MnReO₄ (Cm, #8) / r²SCAN / volume: 11 A^3/atom
Cs₂PbI₂Cl₂ (I4/mmm, #139) / r²SCAN / volume: 45 A^3/atom